crystal, system, functional, remark, result
Mn_3 cluster on the clean RuO2(110) surface, lowest heaped or upright form, DFT (PBEsol), the slab's magnetism may be an artefact; its magnetic state differs between methods, "shortest Mn-Mn distance in the cluster 2.21 Å; shortest bond length to surface O 1.80 Å; Q_Bader of the cluster 1.60 e; net spin magnetization of the cluster by Hirshfeld partitioning 1.2 μ_B; metal–support adhesion energy of the whole cluster, with the free cluster held in its adsorbed shape (positive if bound) 6.82 eV"
"Mn_2 on Si(111):CH3, one CH3 per outermost Si atom", lowest flat-lying form, r2SCAN+rVV10, may include a change of the surface itself; an atom lies within the surface; the flat form isn't level, "shortest Mn-Mn distance in the cluster 2.63 Å; shortest bond length to surface H 1.92 Å; Q_Bader of the cluster 0.64 e; net spin magnetization of the cluster by Hirshfeld partitioning 0.5 μ_B; metal–support adhesion energy of the whole cluster, with the free cluster held in its adsorbed shape (positive if bound) 0.93 eV"
Mn_4 cluster on the clean TiC(100) surface, lowest heaped or upright form, r2SCAN+rVV10, -, "shortest Mn-Mn distance in the cluster 2.50 Å; shortest bond length to surface C 1.93 Å; Q_Bader of the cluster 1.07 e; net spin magnetization of the cluster by Hirshfeld partitioning 1.0 μ_B; metal–support adhesion energy of the whole cluster, with the free cluster held in its adsorbed shape (positive if bound) 6.40 eV"